Simulation summary

| Compound | Case | Theory | Remark | Shift in adsorption energy vs. the clean surface (positive if weaker) [eV] |
|---|---|---|---|---|
| adsorbed CH3 on Mo(321) with preadsorbed (CH3)3CN at 3.0 per nm² | lateral cell area: 1.67 nm² | RPBE//rev-vdW-DF2 | the same calculation in rev-vdW-DF2 missed its lab check on clean surfaces; the layer has a lower arrangement that the search missed; the search may have missed a lower arrangement of the layer; the clean surface was searched harder than the layer; the clean surface's cell may differ in width | 0.46 |
| CH2OH on the DMBD-covered Ru(10-15) surface (1.2 DMBD nm⁻²) | 1.69 nm² cell, dmbd: 2,3-dimethylbutadiene | r2SCAN+rVV10//rev-vdW-DF2 | the same calculation in rev-vdW-DF2 missed its lab check on clean surfaces; the clean surface's cell may differ in width | 0.02 |
| HCOOH(ads) on Ir(211) precovered with cyclopentadienyl (Cp) groups at 1.6 per nm² | lateral cell area: 1.82 nm² | r2SCAN+rVV10//rev-vdW-DF2 | the same calculation in rev-vdW-DF2 missed its lab check on clean surfaces; the clean surface's cell may differ in width | 0.06 |
| Co(NO)_ad on the CoAl(110) facet terminated by both Al and Co and already bearing O adatoms at an areal density of 11.0 nm⁻² | lateral cell area: 0.91 nm² | optB88-vdW//rev-vdW-DF2 | the same calculation in rev-vdW-DF2 missed its lab check on clean surfaces; it binds differently on the clean surface | 0.12 |
| SiH3SiH2 adsorbed on Rh(211) precovered with 3.7 Si per nm² | 1.07 nm² cell | rev-vdW-DF2 | this method missed its lab check on clean surfaces; a bond is so stretched that an adsorbate may be little more than its pieces; a pose with a barely broken bond is lower; an adsorbed state may be short-lived; the clean surface was searched harder than the layer | 0.14 |
| adsorbed Ni(CH2CHCH2)2 on the Ni-terminated δ-phase Ni2Si(100) slab (lattice parameters b < a < c) with a preadsorbed SiCl coverage of 8.6 nm⁻² | lateral cell area: 1.05 nm² | RPBE//rev-vdW-DF2 | the same calculation in rev-vdW-DF2 missed its lab check on clean surfaces; the layer has a lower arrangement that the search missed; the clean surface was searched harder than the layer; it binds differently on the clean surface | 1.55 |